r²SCAN run on NaHf4Nb6Sn4C8 (space group P2/m) finished: volume = 16.1 Å³ per atom
r²SCAN+U run on PbCu₆MnW₈O₃₂ (space group P1) finished: calculated band gap = 1.25 eV
HSE run on CuP₁₅ (space group P-1) finished: calculated least direct gap = 2.17 eV
r²SCAN run on La₂NiSiO₆ (space group R-3) finished: volume = 11.1 Å³ per atom